{"compound": "Mg3PAs", "space_group": "Cmme", "method": "DFT-PBEsol", "CBM effective mass [m_0]": 0.28}
{"compound": "IrRh2Co9", "space_group": "P-62m", "method": "DFT-PBE", "remark": "doubtful: the average over energy may be far from the value at the Fermi level itself, and can even change the other way", "electronic DOS in a window of about ±0.4 eV centered on the Fermi energy [states/eV per atom]": 1.125}